First-principles data

compound & space group & theory & compression modulus [GPa] \\
\hline
tetragonal Fe$_8$N & #139 & DFT-r2SCAN & 195 \\